La6Sb2As3Se (C2/m); r²SCAN+rVV10; real part of the dielectric constant at a wavelength of 633 nm 8.3; optical dielectric constant (imaginary part, 633 nm) 7.5
K8BaSe6 (I-42m); r²SCAN+rVV10; real part of the dielectric constant at a wavelength of 633 nm 2.8; optical dielectric constant (imaginary part, 633 nm) 0.08
Ti8CuC4 (C2/m); r2SCAN meta-GGA; real part of the dielectric constant at a wavelength of 633 nm 0.23; optical dielectric constant (imaginary part, 633 nm) 13
Co7Ni9 (Pm-3m); r2SCAN meta-GGA; real part of the dielectric constant at a wavelength of 633 nm -5.8; optical dielectric constant (imaginary part, 633 nm) 16
V2GeN (P6_3/mmc); r2SCAN meta-GGA; real part of the dielectric constant at a wavelength of 633 nm -4.2; optical dielectric constant (imaginary part, 633 nm) 17
Ca2RhAl (R3m); r²SCAN+rVV10; real part of the dielectric constant at a wavelength of 633 nm -4.9; optical dielectric constant (imaginary part, 633 nm) 8.5
DyCd2 (P6/mmm); r2SCAN meta-GGA; real part of the dielectric constant at a wavelength of 633 nm -7.4; optical dielectric constant (imaginary part, 633 nm) 12
CdI2-type RhTe2; r²SCAN+rVV10; real part of the dielectric constant at a wavelength of 633 nm -0.02; optical dielectric constant (imaginary part, 633 nm) 21
LaYNiPd (Amm2); r2SCAN meta-GGA; real part of the dielectric constant at a wavelength of 633 nm -0.67; optical dielectric constant (imaginary part, 633 nm) 19
La8P3Te4S (R-3m); r²SCAN+rVV10; real part of the dielectric constant at a wavelength of 633 nm 4.3; optical dielectric constant (imaginary part, 633 nm) 1.8
VAs (I4_1md); r2SCAN meta-GGA; real part of the dielectric constant at a wavelength of 633 nm 5.7; optical dielectric constant (imaginary part, 633 nm) 21
VCoNiZn (P4mm); r2SCAN meta-GGA; real part of the dielectric constant at a wavelength of 633 nm 5.9; optical dielectric constant (imaginary part, 633 nm) 25
ZrCu3Ge2 (C2/m); r2SCAN meta-GGA; real part of the dielectric constant at a wavelength of 633 nm 4.4; optical dielectric constant (imaginary part, 633 nm) 21
Ba2Rh2Zn (Immm); r2SCAN meta-GGA; real part of the dielectric constant at a wavelength of 633 nm 1.2; optical dielectric constant (imaginary part, 633 nm) 15
Sc6RhZn5 (Cmmm); r2SCAN meta-GGA; real part of the dielectric constant at a wavelength of 633 nm -0.22; optical dielectric constant (imaginary part, 633 nm) 14
LaAg6Zn6 (Immm); r2SCAN meta-GGA; real part of the dielectric constant at a wavelength of 633 nm -15; optical dielectric constant (imaginary part, 633 nm) 15